Simulation summary

[DFT (PBEsol)] WZ aluminum arsenide: shear modulus (Hill average) = 38.01 GPa, Young's modulus (Hill average) = 97.03 GPa, elastic constant C11 = 128.3 GPa, elastic constant C12 = 50.67 GPa, elastic constant C13 = 36.47 GPa; vs experimental value: AlAs (F-43m): shear modulus = 42.4 GPa, Young's modulus = 116 GPa
[PET-OMat-S (machine-learned potential)] Zn2SeTe (space group P3m1): shear modulus (Hill average) = 22.60 GPa, Young's modulus (Hill average) = 58.37 GPa, elastic constant C11 = 79.10 GPa, elastic constant C12 = 35.69 GPa, elastic constant C13 = 23.75 GPa, elastic constant C33 = 94.64 GPa